First-principles data

With r2SCAN, we obtain for N4Y3Zr2 (space group P-3m1) (remark: the crystal is unstable) an energy given off on taking up solid Cu of 1.37 eV per Cu atom.